Computed values

Q: What does HISS give for nitrogen substituting for oxygen near the interface of amorphous SiO$_{2}$ on amorphous InGaZnO$_{4}$ (interface 1, depth 2.5 Å into a-InGaZnO$_{4}$, CN(Ga) = 1, CN(In) = 1, CN(Zn) = 1) (remark: one site in one model; a metastable level in HSE06; the glass itself may hold the carrier; includes a wider rearrangement of the stack; not converged with the cell's size; the same calculation in HSE06 missed its lab check)?
A: The ε(+2/+1) − E$_{VBM}$, a-InGaZnO$_{4}$ is 3.07 eV.